| Compound | Space group | lab value | Functional | Result |
|---|---|---|---|---|
| Ba2InO3Cl | P4/nmm | - | r2SCAN+rVV10 | ρ_calc 5.90 g/cm³; decomposition energy ΔE_d (compound minus competing phases) -31 meV per atom; atomization energy per atom 5.08 eV/atom |
| CuTe (cupric telluride) | Cmcm | CuTe (Pmmn): cohesive energy 578 kJ/mol (heats of formation); CuTe (orthorhombic, Pmmn): density 7.09 g/cm³ (298 K) | r2SCAN+rVV10 | ρ_calc 6.72 g/cm³; atomization energy per atom 3.37 eV/atom; electronic DOS g(E_F) 0.366 per eV per atom |
| Sc2Se3 (scandium sesquiselenide) | P-31m | Sc2Se3 (Fddd): band gap 2.13 eV | r²SCAN | computed bandgap 0.59 eV |
| SrMg3Ge | I4mm | - | r²SCAN | formation energy per atom -0.32 eV/atom |
| Ca3Y2Sc3Al4 | P4/mmm | - | r²SCAN | formation energy per atom -0.28 eV/atom |
| Na2TaNbO6 | R-3 | - | r²SCAN | formation energy per atom -2.81 eV/atom |
| BPS4 (boron thiophosphate) | I222 | - | r²SCAN | largest principal effective mass of holes 7.27 m_e; separation ΔE between the top valence band and the next lower band at the hole band edge 1.23 eV; smallest vertical energy difference between the electron band and the next band near the CB edge 0.78 eV; closest approach in energy of the top valence band to the next lower band around the VBM 0.78 eV |
| Cs2KNaTe2 | Cmcm | - | r²SCAN | average volume per atom 47.4 Å^3/atom |